Relaxed structures from a DFT study of N on O's site in amorphous In-Ga oxide (In:Ga = 1:5)

They can include metastable forms and reference structures, such as a clean host or a free molecule. Learned potentials proposed many of the starting structures, and made any amorphous part.

A periodic cell (Ga60In12O108), relaxed in r2SCAN:
180
Lattice="13.1346 0 0 0 13.1346 0 0 0 13.1346" pbc="T T T"
O 4.954 12.384 0
O 9.305 1.705 0.076
O 3.866 9.576 0.149
O 6.699 9.698 0.138
Ga 0.611 6.458 0.181
O 1.073 12.658 0.503
O 9.582 8.967 0.749
O 11.936 10.672 0.75
Ga 10.695 7.49 0.827
O 9.698 5.996 0.855
Ga 2.196 9.302 0.857
O 7.611 4.638 1.005
O 8.797 11.461 1.025
Ga 0.041 3.408 1.132
O 4.911 7.079 1.138
Ga 3.113 2.095 1.209
O 1.53 7.637 1.304
O 6.88 0.654 1.365
O 0.148 5.239 1.494
In 6.458 2.994 1.581
Ga 10.012 2.059 1.714
In 5.433 9.121 1.713
O 3.46 0.389 1.914
O 4.344 3.253 1.873
Ga 5.181 12.823 1.874
O 1.466 2.504 1.96
O 11.711 2.696 1.958
Ga 1.966 12.415 2.054
Ga 8.68 10.008 2.225
Ga 8.239 12.75 2.193
Ga 8.947 5.099 2.328
O 11.717 7.974 2.348
O 2.148 10.529 2.284
Ga 11.801 9.901 2.452
O 5.303 11.056 2.454
O 7.423 8.762 2.748
O 9.229 3.306 2.823
Ga 4.286 6.576 2.812
O 9.649 0.59 2.863
O 2.784 5.493 2.946
In 0.935 6.435 3.08
O 10.544 5.516 3.278
O 10.214 10.413 3.262
O 1.222 0.041 3.54
Ga 3.798 3.991 3.489
O 4.559 8.271 3.461
O 7.831 11.497 3.519
O 5.589 0.136 3.706
O 6.469 3.026 3.675
O 7.806 5.877 3.666
Ga 1.224 2.002 3.772
O 12.925 10.097 3.82
In 11.112 3.655 3.942
Ga 11.067 7.119 3.901
Ga 1.559 9.77 3.885
O 5.047 5.296 4.004
Ga 6.092 11.521 4.118
Ga 7.927 7.67 4.179
O 1.861 7.971 4.204
O 2.91 2.683 4.356
O 0.033 3.332 4.388
Ga 6.718 4.651 4.518
O 9.684 8.138 4.495
O 12.641 6.427 4.642
Ga 9.82 0.608 4.757
O 11.11 1.851 5.12
Ga 9.965 10.32 5.117
In 6.236 1.464 5.16
Ga 5.032 8.641 5.202
O 5.073 10.5 5.334
Ga 1.466 12.58 5.335
O 8.321 1.523 5.442
O 1.857 10.715 5.428
O 6.687 7.892 5.532
O 1.143 1.331 5.666
O 9.77 12.162 5.663
O 9.911 4.398 5.848
O 3.266 13.101 5.919
Ga 2.122 7.457 5.975
Ga 3.112 1.898 6.066
Ga 12.726 2.339 6.057
O 11.425 9.575 6.108
O 3.896 7.685 6.245
O 12.975 12.048 6.223
O 6.313 12.603 6.189
O 4.848 2.468 6.32
O 7.169 4.134 6.261
Ga 12.816 5.616 6.323
O 8.54 9.967 6.333
Ga 8.763 3.064 6.359
Ga 0.095 10.172 6.392
O 1.494 5.773 6.499
Ga 4.572 11.943 6.504
O 1.05 8.577 6.917
O 12.438 3.955 6.991
O 9.157 7.249 6.967
In 8.098 11.873 7.046
Ga 9.969 5.626 7.223
O 11.602 6.647 7.242
Ga 10.687 8.289 7.18
O 3.999 5.189 7.296
O 2.239 2.851 7.474
In 7.501 8.466 7.466
O 12.451 1.486 7.742
In 5.638 3.974 7.784
Ga 2.344 4.68 7.809
O 9.45 2.316 7.904
Ga 12.775 12.825 7.856
Ga 4.452 6.975 7.967
O 5.49 8.611 8.138
O 6.622 1.868 8.231
O 4.274 11.369 8.217
O 0.046 10.214 8.37
O 1.351 12.926 8.539
In 11.343 3.006 8.668
O 5.913 5.966 8.685
Ga 1.469 8.891 8.747
O 3.624 0.781 8.816
Ga 1.95 1.574 8.779
O 9.919 4.783 8.836
O 2.84 7.417 8.816
O 10.341 9.221 8.784
O 7.218 10.574 8.832
O 8.569 12.781 8.854
Ga 8.243 1.461 8.978
O 11.461 12.197 8.983
Ga 5.408 10.164 9.092
O 7.988 7.583 9.329
Ga 2.813 12.018 9.322
Ga 5.177 1.554 9.352
Ga 11.672 10.394 9.359
O 1.857 4.894 9.555
O 2.447 10.149 9.745
O 5.009 3.345 9.777
O 12.241 4.297 10.102
O 0.65 7.826 10.079
O 1.146 2.218 10.247
Ga 6.808 6.46 10.191
Ga 9.447 8.198 10.194
Ga 8.274 11.445 10.209
Ga 10.756 5.305 10.394
Ga 2.101 6.571 10.393
O 10.949 7.121 10.404
O 10.96 1.765 10.483
Ga 11.194 13.098 10.591
O 8.192 1.894 10.759
O 5.461 0.614 10.87
Ga 0.743 3.968 10.908
O 4.855 10.32 10.859
Ga 12.364 8.115 11.143
O 11.752 9.864 11.145
O 2.604 12.581 11.094
O 7.143 4.959 11.231
O 8.705 9.659 11.159
O 9.848 12.041 11.187
Ga 3.122 9.575 11.425
Ga 5.553 3.942 11.469
O 6.023 7.597 11.495
Ga 9.704 2.531 11.615
O 3.106 7.679 11.583
O 7.245 11.98 11.631
O 12.688 12.665 11.578
O 9.853 4.367 11.742
O 1.154 5.635 11.817
Ga 4 0.283 11.908
O 8.675 7.12 11.864
In 1.07 0.99 11.977
O 4.3 5.135 11.977
Ga 7.541 8.501 12.208
In 7.117 0.858 12.262
Ga 5.829 11.001 12.282
Ga 4.562 6.84 12.448
O 1.359 9.922 12.443
O 0.292 2.954 12.526
O 3.03 1.708 12.575
Ga 8.452 5.371 12.601
O 6.025 2.618 12.708
In 10.109 10.642 12.69
Ga 0.147 11.305 12.737
O 12.205 7.413 12.83

A periodic cell (Ga60In12NO107, charge +1), relaxed in r2SCAN:
180
Lattice="13.1346 0 0 0 13.1346 0 0 0 13.1346" pbc="T T T"
O 9.419 1.655 0.046
O 3.917 9.785 0.04
O 6.715 9.729 0.121
Ga 0.795 6.4 0.422
O 1.101 12.539 0.481
O 9.681 5.973 0.833
Ga 10.697 7.46 0.83
O 9.601 8.967 0.775
Ga 2.314 9.306 0.781
O 11.948 10.601 0.821
O 7.332 4.984 0.873
O 4.859 7.231 1.028
Ga 3.052 1.911 1.121
O 8.841 11.488 1.054
Ga 0.028 3.373 1.203
O 6.922 0.696 1.344
O 2.056 7.517 1.327
In 6.617 3.061 1.481
O 4.406 2.989 1.637
Ga 9.929 2.194 1.704
O 0.55 5.12 1.749
In 5.499 9.181 1.726
Ga 5.223 12.898 1.845
O 3.431 0.269 1.916
O 1.421 2.329 1.927
Ga 1.963 12.264 2.047
O 11.566 2.968 2.061
Ga 8.681 5.169 2.247
Ga 8.29 12.816 2.184
Ga 8.709 10.045 2.253
O 2.089 10.38 2.286
O 8.605 3.275 2.407
Ga 3.632 6.955 2.395
O 11.654 7.895 2.383
O 5.372 11.139 2.424
Ga 11.794 9.798 2.52
O 7.402 8.848 2.784
O 9.665 0.716 2.874
O 10.239 5.399 3.281
O 4.312 8.429 3.343
O 10.236 10.43 3.31
Ga 4.12 3.53 3.351
N 3.563 5.359 3.475
O 7.884 11.583 3.537
O 1.212 13.039 3.53
O 7.524 5.934 3.625
O 5.635 0.246 3.693
Ga 1.288 1.852 3.746
O 5.952 3.354 3.727
In 1.224 5.401 3.82
Ga 10.984 6.974 3.845
Ga 1.556 9.477 3.851
O 12.927 9.871 3.914
In 11.287 3.871 4.086
Ga 6.134 11.603 4.101
O 1.785 7.613 4.169
Ga 7.886 7.691 4.175
O 2.989 2.46 4.289
O 0.288 3.461 4.263
O 9.651 8.046 4.434
Ga 6.321 4.966 4.629
O 4.524 5.73 4.572
O 12.398 5.981 4.664
Ga 9.808 0.775 4.754
O 11.208 1.979 5.033
Ga 4.943 8.635 5.08
Ga 9.952 10.495 5.14
In 6.196 1.529 5.225
O 8.284 1.769 5.29
O 5.112 10.514 5.27
Ga 1.488 12.431 5.294
O 1.865 10.537 5.359
O 6.599 7.907 5.498
O 1.091 1.292 5.603
O 9.743 12.333 5.687
O 9.889 4.5 5.915
O 3.215 13.034 5.912
Ga 2.127 7.413 5.994
Ga 3.066 1.832 6.09
Ga 12.752 2.278 6.139
O 11.349 9.655 6.125
O 7.03 4.272 6.239
O 13.022 11.979 6.202
O 6.301 12.641 6.164
O 3.837 7.872 6.312
O 8.53 10.033 6.296
Ga 0.073 10.08 6.295
O 4.771 2.473 6.376
Ga 8.648 3.236 6.356
O 1.442 5.675 6.385
Ga 12.725 5.649 6.491
Ga 4.572 11.901 6.453
O 9.118 7.319 6.913
O 0.919 8.437 6.881
O 12.429 3.911 7.003
In 8.066 11.909 7.074
Ga 10.63 8.364 7.18
O 3.916 5.24 7.344
Ga 9.895 5.714 7.303
O 11.553 6.714 7.355
In 7.462 8.512 7.441
O 2.135 2.828 7.457
O 12.355 1.409 7.739
O 9.387 2.389 7.842
In 5.573 4.038 7.801
Ga 2.295 4.654 7.845
Ga 12.767 12.749 7.841
Ga 4.415 7.039 7.974
O 6.627 1.874 8.161
O 5.497 8.626 8.2
O 4.278 11.386 8.178
O 0.052 10.17 8.326
O 1.329 12.93 8.528
O 5.908 6.028 8.61
In 11.291 3.002 8.675
Ga 1.415 8.835 8.721
O 3.598 0.806 8.766
Ga 1.923 1.573 8.821
O 2.764 7.38 8.788
O 10.381 9.2 8.838
O 7.236 10.6 8.793
O 9.917 4.831 8.885
O 8.592 12.807 8.86
Ga 8.237 1.486 8.954
O 11.486 12.131 9.007
Ga 5.424 10.213 9.076
Ga 5.17 1.565 9.274
O 8.061 7.593 9.281
Ga 2.788 11.983 9.259
Ga 11.739 10.337 9.41
O 1.793 4.894 9.587
O 5.001 3.352 9.74
O 2.426 10.121 9.673
O 12.228 4.279 10.125
Ga 6.826 6.513 10.105
O 0.636 7.795 10.109
Ga 9.489 8.183 10.234
Ga 8.291 11.445 10.216
O 1.1 2.211 10.282
O 10.945 1.747 10.441
Ga 2.082 6.562 10.442
Ga 10.773 5.316 10.453
O 10.994 7.127 10.596
Ga 11.181 13.08 10.581
O 8.195 1.885 10.734
O 5.447 0.626 10.788
O 4.841 10.384 10.808
Ga 0.71 3.964 10.981
O 2.593 12.507 11.037
O 7.172 4.998 11.097
O 8.728 9.675 11.147
O 11.829 9.849 11.221
O 9.845 12.034 11.207
Ga 12.46 8.088 11.31
Ga 3.123 9.612 11.348
Ga 5.605 3.98 11.412
O 6.044 7.665 11.394
O 3.134 7.722 11.536
Ga 9.702 2.52 11.601
O 7.21 11.954 11.602
O 12.647 12.621 11.614
Ga 3.985 0.249 11.801
O 9.825 4.36 11.753
O 4.342 5.183 11.896
O 1.183 5.618 11.938
O 8.674 7.169 11.854
In 1.012 0.927 11.976
In 7.08 0.826 12.208
Ga 7.534 8.547 12.167
Ga 5.764 11.001 12.293
Ga 4.617 6.889 12.352
O 1.323 9.803 12.431
O 2.968 1.637 12.483
Ga 8.411 5.426 12.535
O 6.161 2.672 12.615
O 0.227 2.926 12.588
In 10.122 10.644 12.72
Ga 0.112 11.206 12.739
O 12.383 7.377 13.016
O 5.015 12.501 13.086

A periodic cell (Ga60In12NO107, charge +1), relaxed in HSE06:
180
Lattice="13.1346 0 0 0 13.1346 0 0 0 13.1346" pbc="T T T"
O 9.438 1.651 0.038
O 3.91 9.766 0.041
O 6.704 9.718 0.095
Ga 0.802 6.399 0.415
O 1.098 12.556 0.506
O 9.677 5.976 0.833
Ga 10.699 7.454 0.825
O 9.64 8.98 0.79
Ga 2.313 9.309 0.796
O 11.927 10.623 0.807
O 7.332 4.993 0.869
O 4.867 7.232 1.013
Ga 3.054 1.903 1.133
O 8.841 11.479 1.057
Ga 0.034 3.367 1.207
O 6.913 0.68 1.331
O 2.065 7.511 1.327
In 6.606 3.081 1.471
O 4.403 2.989 1.638
Ga 9.926 2.187 1.695
O 0.557 5.119 1.738
In 5.51 9.174 1.713
Ga 5.224 12.882 1.838
O 3.438 0.261 1.918
O 1.428 2.329 1.932
O 11.566 2.959 2.051
Ga 1.965 12.266 2.065
Ga 8.679 5.161 2.241
Ga 8.28 12.808 2.176
Ga 8.706 10.042 2.255
O 2.111 10.384 2.301
O 8.59 3.268 2.37
Ga 3.653 6.948 2.379
O 11.641 7.885 2.381
O 5.375 11.125 2.414
Ga 11.757 9.794 2.488
O 7.409 8.836 2.765
O 9.644 0.718 2.871
Ga 4.114 3.535 3.347
O 10.239 5.369 3.276
O 4.344 8.406 3.335
O 10.215 10.404 3.327
N 3.561 5.364 3.474
O 7.868 11.579 3.525
O 1.224 13.054 3.543
O 7.518 5.925 3.623
O 5.636 0.232 3.694
O 5.945 3.349 3.714
Ga 1.291 1.869 3.753
In 1.226 5.422 3.792
Ga 10.977 6.95 3.831
Ga 1.51 9.489 3.85
O 12.907 9.922 3.843
In 11.313 3.861 4.063
Ga 6.122 11.591 4.089
O 0.301 3.487 4.227
O 1.757 7.631 4.186
Ga 7.885 7.684 4.162
O 2.992 2.466 4.295
O 9.649 7.997 4.45
Ga 6.317 4.95 4.617
O 4.511 5.694 4.559
O 12.405 5.97 4.643
Ga 9.794 0.785 4.746
O 11.203 1.984 5.017
Ga 4.943 8.64 5.077
In 6.197 1.512 5.215
Ga 9.977 10.517 5.156
O 8.275 1.776 5.294
O 5.092 10.523 5.262
Ga 1.471 12.443 5.303
O 1.816 10.543 5.361
O 6.613 7.946 5.487
O 1.076 1.315 5.603
O 9.728 12.346 5.678
O 9.879 4.499 5.916
O 3.2 13.038 5.926
Ga 2.12 7.422 6
Ga 3.071 1.837 6.09
Ga 12.723 2.257 6.149
O 11.376 9.657 6.123
O 7.016 4.268 6.233
O 13.027 11.995 6.243
O 6.298 12.635 6.174
O 3.842 7.852 6.297
O 8.567 10.04 6.325
O 4.786 2.453 6.369
Ga 8.64 3.242 6.359
O 1.436 5.686 6.4
Ga 0.091 10.1 6.362
Ga 12.723 5.63 6.467
Ga 4.567 11.909 6.456
O 9.121 7.324 6.945
O 0.95 8.457 6.913
O 12.424 3.899 6.99
In 8.06 11.906 7.075
Ga 10.634 8.368 7.168
Ga 9.907 5.718 7.29
O 11.557 6.714 7.309
O 3.913 5.233 7.357
In 7.468 8.516 7.434
O 2.159 2.822 7.472
O 12.326 1.41 7.748
O 9.377 2.406 7.85
In 5.566 4.036 7.791
Ga 2.29 4.655 7.845
Ga 12.776 12.767 7.876
Ga 4.419 7.039 7.967
O 6.631 1.866 8.176
O 5.505 8.631 8.179
O 4.264 11.377 8.175
O 0.063 10.172 8.356
O 1.341 12.948 8.544
O 5.911 6.027 8.591
In 11.281 3.005 8.676
Ga 1.431 8.831 8.747
O 3.619 0.803 8.788
Ga 1.958 1.578 8.845
O 2.783 7.384 8.805
O 10.4 9.188 8.834
O 7.224 10.618 8.794
O 8.598 12.803 8.848
O 9.944 4.839 8.872
Ga 8.242 1.481 8.954
O 11.508 12.131 9.038
Ga 5.42 10.21 9.069
Ga 5.184 1.569 9.29
O 8.048 7.615 9.289
Ga 2.788 11.98 9.271
Ga 11.738 10.334 9.422
O 1.783 4.897 9.582
O 5.024 3.359 9.732
O 2.433 10.119 9.695
O 12.222 4.261 10.135
Ga 6.824 6.51 10.084
O 0.639 7.793 10.121
Ga 9.491 8.187 10.228
Ga 8.289 11.454 10.212
O 1.128 2.213 10.299
O 10.934 1.743 10.439
Ga 2.08 6.558 10.443
Ga 10.774 5.309 10.452
O 10.984 7.117 10.6
Ga 11.183 13.08 10.605
O 8.201 1.871 10.735
O 5.441 0.652 10.818
O 4.85 10.374 10.806
Ga 0.71 3.961 10.983
O 2.595 12.513 11.04
O 7.173 5.012 11.091
O 8.721 9.678 11.135
O 11.812 9.828 11.216
O 9.85 12.021 11.207
Ga 12.45 8.079 11.307
Ga 5.616 3.986 11.408
O 6.03 7.653 11.368
Ga 3.132 9.604 11.364
O 3.129 7.714 11.54
Ga 9.7 2.522 11.599
O 7.209 11.974 11.594
O 12.652 12.636 11.637
O 9.811 4.362 11.743
Ga 3.979 0.246 11.812
O 4.353 5.174 11.906
O 1.189 5.61 11.937
O 8.667 7.184 11.861
In 1.012 0.936 11.99
Ga 7.506 8.549 12.118
In 7.08 0.838 12.207
Ga 4.614 6.883 12.344
Ga 5.774 11.01 12.279
O 2.963 1.622 12.502
Ga 8.408 5.441 12.533
O 1.321 9.823 12.459
O 6.185 2.687 12.614
O 0.232 2.923 12.594
In 10.113 10.641 12.718
Ga 0.117 11.227 12.767
O 12.386 7.366 13.012
O 5.001 12.481 13.085

A periodic cell (Ga60In12O108), relaxed in HSE06:
180
Lattice="13.1346 0 0 0 13.1346 0 0 0 13.1346" pbc="T T T"
O 9.319 1.704 0.072
O 6.686 9.687 0.114
Ga 0.61 6.452 0.179
O 3.86 9.556 0.154
O 1.072 12.677 0.52
O 11.925 10.688 0.744
Ga 10.699 7.485 0.822
O 9.623 8.981 0.763
O 9.699 5.997 0.852
Ga 2.192 9.308 0.862
O 7.615 4.639 1.003
O 8.803 11.449 1.025
Ga 0.048 3.404 1.136
O 4.921 7.082 1.131
Ga 3.109 2.082 1.224
O 1.518 7.643 1.298
O 6.872 0.636 1.352
O 0.173 5.234 1.496
In 6.446 3.016 1.575
Ga 10.021 2.048 1.708
In 5.444 9.115 1.705
O 3.464 0.378 1.92
O 11.716 2.689 1.949
O 4.338 3.24 1.885
Ga 5.182 12.811 1.868
O 1.471 2.507 1.974
Ga 1.963 12.417 2.067
Ga 8.685 10.001 2.223
Ga 8.232 12.74 2.181
Ga 8.954 5.094 2.322
O 11.71 7.97 2.345
O 2.148 10.533 2.288
Ga 11.775 9.896 2.436
O 5.306 11.044 2.444
O 7.437 8.751 2.74
O 9.245 3.303 2.806
Ga 4.313 6.572 2.805
O 9.631 0.588 2.86
O 2.798 5.513 2.951
In 0.954 6.448 3.068
O 10.549 5.498 3.275
O 10.199 10.39 3.279
Ga 3.781 3.998 3.483
O 4.584 8.261 3.457
O 7.818 11.492 3.504
O 1.23 0.05 3.552
O 5.59 0.122 3.706
O 6.493 3.015 3.658
O 7.809 5.869 3.662
Ga 1.221 2.004 3.784
O 12.912 10.12 3.779
In 11.108 3.642 3.928
Ga 11.077 7.1 3.89
Ga 1.531 9.779 3.882
O 5.058 5.276 3.982
Ga 6.085 11.509 4.104
Ga 7.942 7.662 4.173
O 1.848 7.986 4.21
O 2.897 2.703 4.369
O 0.013 3.314 4.386
Ga 6.725 4.637 4.506
O 9.699 8.098 4.518
O 12.659 6.406 4.613
Ga 9.8 0.618 4.752
In 6.236 1.456 5.141
O 11.096 1.85 5.11
Ga 9.979 10.344 5.133
Ga 5.039 8.642 5.199
O 5.073 10.504 5.33
Ga 1.459 12.589 5.345
O 8.309 1.535 5.441
O 1.827 10.723 5.421
O 6.704 7.918 5.522
O 1.139 1.339 5.675
O 9.741 12.174 5.658
O 9.899 4.394 5.847
O 3.261 13.103 5.929
Ga 2.125 7.468 5.977
Ga 3.115 1.9 6.068
Ga 12.708 2.335 6.052
O 11.436 9.59 6.113
O 3.904 7.679 6.237
O 6.314 12.602 6.199
O 4.858 2.454 6.305
O 7.155 4.131 6.254
Ga 12.822 5.609 6.302
O 12.983 12.056 6.253
Ga 8.75 3.07 6.365
O 8.57 9.967 6.364
Ga 0.105 10.183 6.424
O 1.493 5.786 6.509
Ga 4.575 11.948 6.505
O 1.078 8.596 6.93
O 12.434 3.957 6.981
O 9.152 7.244 6.995
In 8.086 11.864 7.052
Ga 9.981 5.627 7.207
O 11.597 6.655 7.186
Ga 10.674 8.295 7.157
O 3.997 5.185 7.309
O 2.259 2.848 7.487
In 7.502 8.459 7.461
O 12.421 1.492 7.736
In 5.632 3.97 7.774
Ga 2.341 4.683 7.81
O 9.435 2.333 7.913
Ga 12.781 12.845 7.875
Ga 4.454 6.976 7.962
O 5.498 8.615 8.128
O 4.266 11.366 8.214
O 6.619 1.877 8.251
O 0.052 10.207 8.386
O 1.359 12.945 8.549
In 11.335 3.009 8.663
O 5.919 5.966 8.664
O 3.64 0.781 8.832
Ga 1.979 1.581 8.799
O 9.947 4.789 8.82
O 2.85 7.418 8.825
Ga 1.478 8.89 8.76
O 10.358 9.205 8.779
O 7.206 10.592 8.838
O 8.567 12.78 8.845
Ga 8.241 1.458 8.98
O 11.486 12.195 9.008
Ga 5.403 10.165 9.087
O 7.976 7.603 9.339
Ga 2.81 12.017 9.328
Ga 5.183 1.564 9.372
Ga 11.673 10.388 9.361
O 1.846 4.901 9.55
O 5.02 3.357 9.777
O 2.453 10.149 9.757
O 12.233 4.275 10.112
O 0.649 7.826 10.084
Ga 6.805 6.455 10.174
Ga 9.45 8.203 10.186
Ga 8.269 11.454 10.211
O 1.17 2.223 10.262
Ga 10.756 5.295 10.391
Ga 2.093 6.572 10.392
O 10.936 7.11 10.416
O 10.947 1.757 10.478
Ga 11.195 13.095 10.608
O 8.194 1.878 10.762
O 5.451 0.639 10.899
Ga 0.741 3.967 10.91
O 4.857 10.315 10.857
Ga 12.354 8.104 11.139
O 11.734 9.842 11.137
O 2.6 12.592 11.091
O 7.141 4.97 11.226
O 8.697 9.659 11.151
O 9.851 12.026 11.185
Ga 3.125 9.57 11.435
Ga 5.559 3.95 11.47
O 6.003 7.587 11.468
Ga 9.701 2.528 11.612
O 3.101 7.675 11.583
O 7.238 11.996 11.626
O 12.687 12.68 11.602
O 9.837 4.365 11.728
O 1.154 5.631 11.815
Ga 3.991 0.277 11.918
O 8.659 7.13 11.876
In 1.07 0.997 11.985
O 4.31 5.129 12.003
Ga 7.508 8.502 12.159
In 7.112 0.869 12.265
Ga 5.831 11.008 12.273
Ga 4.556 6.839 12.446
O 0.302 2.952 12.532
O 1.364 9.948 12.46
O 3.025 1.694 12.596
Ga 8.45 5.38 12.6
O 6.044 2.633 12.713
In 10.106 10.635 12.687
O 12.206 7.4 12.825
Ga 0.15 11.325 12.762
O 4.938 12.366 13.133

A periodic cell (Ga60In12O108), relaxed in r2SCAN:
180
Lattice="13.1346 0 0 0 13.1346 0 0 0 13.1346" pbc="T T T"
O 9.338 1.692 0.109
O 6.69 9.688 0.12
Ga 0.76 6.498 0.317
O 1.128 12.658 0.471
Ga 2.294 9.431 0.745
O 9.752 6.022 0.846
O 9.641 8.969 0.761
O 11.976 10.696 0.81
Ga 10.775 7.504 0.861
O 7.656 4.659 1.001
O 8.822 11.454 1.038
Ga 0.03 3.376 1.093
O 4.649 7.212 1.101
Ga 3.165 2.142 1.223
O 1.902 7.678 1.277
O 6.923 0.662 1.386
O 0.189 5.207 1.512
In 6.496 3.018 1.583
Ga 10.045 2.053 1.735
In 5.507 9.078 1.726
O 3.494 0.422 1.923
O 1.484 2.516 1.93
O 4.394 3.291 1.9
Ga 5.216 12.85 1.865
O 11.744 2.675 1.987
Ga 2.002 12.443 2.036
Ga 8.733 9.993 2.227
O 2.116 10.536 2.241
Ga 8.272 12.742 2.209
Ga 8.989 5.124 2.322
O 11.732 8.016 2.394
O 5.347 11.061 2.39
Ga 3.348 7.098 2.526
Ga 11.849 9.915 2.518
O 7.441 8.751 2.723
O 9.267 3.326 2.824
O 9.675 0.591 2.894
O 2.723 5.423 2.959
O 10.62 5.537 3.265
O 10.251 10.453 3.282
O 4.366 8.425 3.386
O 1.243 0.073 3.506
Ga 3.963 4.103 3.534
In 0.758 5.51 3.522
O 7.863 11.476 3.531
O 5.611 0.118 3.714
Ga 1.275 2.063 3.747
O 6.532 3.035 3.678
O 7.857 5.846 3.689
Ga 1.628 9.658 3.831
Ga 11.081 7.159 3.921
O 12.974 10.008 3.937
In 11.067 3.667 3.994
O 1.88 7.793 4.043
Ga 6.108 11.491 4.073
O 0.112 3.588 4.22
Ga 7.912 7.641 4.159
O 2.936 2.776 4.34
O 5.024 5.293 4.355
O 9.656 8.163 4.448
Ga 6.697 4.672 4.565
Ga 9.868 0.61 4.781
O 12.564 6.447 4.825
In 6.286 1.469 5.145
O 11.233 1.842 5.068
Ga 4.983 8.625 5.118
Ga 9.923 10.319 5.121
O 5.1 10.507 5.306
O 1.933 10.703 5.324
Ga 1.499 12.576 5.271
O 8.386 1.549 5.448
O 6.654 7.923 5.476
O 1.096 1.413 5.568
O 9.783 12.17 5.693
O 3.243 0.018 5.892
O 9.964 4.376 5.905
Ga 2.109 7.419 5.872
Ga 3.155 1.959 6.026
O 11.381 9.558 6.099
Ga 12.72 2.278 6.158
O 3.859 7.724 6.221
Ga 0.074 10.142 6.201
O 13.033 12.047 6.178
O 6.321 12.644 6.213
O 4.894 2.465 6.329
O 7.228 4.154 6.312
O 8.523 9.97 6.343
Ga 8.766 3.068 6.423
Ga 4.574 11.972 6.441
Ga 12.774 5.646 6.51
O 1.475 5.734 6.457
O 1.019 8.555 6.793
O 9.158 7.243 6.904
O 12.472 3.91 7.03
In 8.087 11.874 7.074
Ga 10.678 8.289 7.206
O 3.982 5.209 7.33
Ga 9.924 5.625 7.277
O 2.234 2.852 7.447
O 11.573 6.644 7.436
In 7.486 8.442 7.438
O 12.43 1.41 7.784
In 5.652 4.015 7.766
Ga 2.342 4.678 7.816
O 9.486 2.294 7.938
Ga 4.432 7.005 7.936
Ga 12.812 12.734 7.86
O 5.491 8.62 8.112
O 6.674 1.89 8.23
O 4.281 11.388 8.152
O 0.032 10.21 8.269
O 1.381 12.938 8.515
O 5.929 6.008 8.642
Ga 1.445 8.907 8.649
In 11.356 2.975 8.728
O 3.653 0.802 8.782
Ga 1.979 1.581 8.772
O 2.802 7.445 8.767
O 10.37 9.182 8.818
O 7.24 10.574 8.814
O 9.907 4.779 8.884
O 8.587 12.772 8.885
Ga 8.263 1.449 9.015
Ga 5.428 10.197 9.025
O 11.487 12.155 9.005
Ga 5.206 1.584 9.314
O 8.037 7.561 9.306
Ga 2.853 12.04 9.282
Ga 11.719 10.349 9.36
O 1.827 4.937 9.551
O 2.413 10.182 9.664
O 5.025 3.372 9.758
O 0.623 7.861 10.028
O 12.258 4.306 10.112
O 1.181 2.249 10.234
Ga 6.82 6.461 10.168
Ga 9.473 8.177 10.227
Ga 8.258 11.433 10.242
Ga 10.775 5.308 10.427
Ga 2.066 6.625 10.374
O 10.965 1.749 10.51
O 10.974 7.119 10.565
Ga 11.19 13.075 10.597
O 5.47 0.652 10.836
O 8.198 1.867 10.797
O 4.85 10.363 10.766
Ga 0.766 4.004 10.925
O 2.635 12.611 11.059
O 7.156 4.965 11.217
Ga 12.433 8.128 11.224
O 8.719 9.655 11.156
O 11.778 9.869 11.167
O 9.834 12.053 11.227
Ga 3.128 9.618 11.308
O 6.003 7.608 11.449
Ga 5.569 3.948 11.466
O 3.105 7.735 11.52
Ga 9.703 2.514 11.648
O 7.183 11.93 11.637
O 12.691 12.678 11.591
O 9.866 4.354 11.761
Ga 4.015 0.339 11.881
O 1.17 5.691 11.862
O 8.641 7.128 11.865
In 1.096 0.993 11.953
O 4.318 5.151 11.971
Ga 7.51 8.519 12.157
In 7.086 0.81 12.273
Ga 5.711 10.966 12.306
Ga 4.532 6.871 12.41
O 1.327 9.917 12.385
O 0.288 2.953 12.495
O 3.039 1.742 12.585
Ga 8.473 5.385 12.596
O 6.044 2.623 12.712
In 10.138 10.64 12.707
Ga 0.147 11.316 12.745
O 12.369 7.493 12.949
O 3.921 9.807 13.118
O 5.002 12.483 13.113
